{"compound": "CsGa2In2Pt3", "space_group": "P4mm", "method": "r2SCAN+rVV10", "elastic shear modulus [GPa]": 16, "modulus of elasticity [GPa]": 39}
{"compound": "GeP2S6", "space_group": "R3", "method": "r2SCAN+rVV10", "elastic shear modulus [GPa]": 19, "modulus of elasticity [GPa]": 47}
{"compound": "CsErS2", "space_group": "R-3m", "method": "DFT (r2SCAN)", "elastic shear modulus [GPa]": 29, "modulus of elasticity [GPa]": 72}
{"compound": "Br2ClSrTl", "space_group": "Cmcm", "method": "r2SCAN+rVV10", "elastic shear modulus [GPa]": 9, "modulus of elasticity [GPa]": 25}
{"compound": "Al2Si4Ti3", "space_group": "Imm2", "method": "DFT (r2SCAN)", "elastic shear modulus [GPa]": 102, "modulus of elasticity [GPa]": 242}
{"compound": "IrRu3", "space_group": "P63/mmc", "method": "DFT (r2SCAN)", "elastic shear modulus [GPa]": 202, "modulus of elasticity [GPa]": 509}
{"compound": "P3Sr", "space_group": "C2/m", "method": "DFT (r2SCAN)", "elastic shear modulus [GPa]": 25, "modulus of elasticity [GPa]": 66}
{"compound": "B8Ge2Hf5", "space_group": "P-6m2", "method": "DFT (PBEsol)", "elastic shear modulus [GPa]": 163, "modulus of elasticity [GPa]": 387}